Calculated properties

[r2SCAN] Ca₃Mg₃In₂Ga, thin film exposing the (101̄0) face, approximately 14 Å thick, indexed in the unit cell of the ordered structure: workfunction = 3.2 eV
[WC] MgCdZn₃Te₅ [Cm, #8]: me* = 0.09 m0
[r2SCAN] TaPdZn2 [P4/mmm], (110) surface, 6.1 Å film: mean NN distance = 2.601 Å, slab thickness between the outermost nuclei = 4.252 Å, shortest nearest-neighbor distance = 2.532 Å
[r2SCAN] Au₃Sb₂, thin film exposing the (0001) face, approximately 8 Å thick, with Pt on the outermost Au sites: workfunction = 4.6 eV
[MS1] Pd₃Ni (100) surface [I4/mmm, #139], 5.7 Å thick film: workfunction = 4.8 eV
[HSE06] 4H-Ge, substitutional Ti atom (Ti_Ge) (site 2 of 2), 1 out of 32: calculated largest spacing between adjacent energy levels near the Fermi level = 0.719 eV, calculated E_gap (HOMO-LUMO) = 0.719 eV
[EAM (force field)] Co₄CuAg₅Al₄ [P1̄, #2]: mean atomic volume = 15 Å³ per atom
[r2SCAN] Zr6CoSe2 [P31m], neutral Se vacancy, 27-atom cell: near-Fermi-level density of states (DOS, window half-width ≈ 0.4 eV) = 0.837 states/eV per atom
[MACE-MPA-0 (machine-learned potential)] Pb₃SnSe₄ [I4/mmm, #139], neutral H interstitial (Hᵢ), 32-atom supercell, referenced to the pure elements: formation enthalpy = 0.8 eV
[TM] Ta₆Ir₅Ru₃Al₂ [I4mm, #107]: mean atomic volume = 15 Å³ per atom
[PBEsol] ZrNiCuAl [P-6m2] (remark: without LO-TO splitting): highest Γ-point phonon frequency = 342 1/cm
[HSE06] NiC₂O₄ [P2₁/c, #14], neutral O vacancy (V_O) (2-fold site), cell size N_atoms = 28 (remark: not the ground state): calculated largest spacing between adjacent energy levels near the Fermi level = 3.462 eV, calculated E_gap (HOMO-LUMO) = 3.462 eV, total spin moment ms of the cell = 8 Bohr magnetons, maximum atom-resolved spin moment = 1.762 Bohr magnetons
[r2SCAN] RuNi₂Cu [P6̄m2, #187], neutral antisite Ru on the Cu sublattice (Ru_Cu), cell size N_atoms = 36 (remark: doubtful): total spin moment ms of the cell = 6.48 Bohr magnetons
[mBEEF] YbP [Fm3̄m, #225], neutral interstitial P (Pᵢ), cell size N_atoms = 32: near-Fermi-level density of states (DOS, window half-width ≈ 0.4 eV) = 0.259 states/eV per atom
[r2SCAN] VMo [Fd-3m], (110) surface, 17.2 Å film: mean NN distance = 2.616 Å, slab thickness between the outermost nuclei = 15.04 Å, shortest nearest-neighbor distance = 2.577 Å
[r2SCAN] Ti₃Co (100) surface [Imm2, #44], 7.1 Å thick film (remark: doubtful: it includes the strain energy of another functional's geometry): surface formation energy = 2.2 J m-2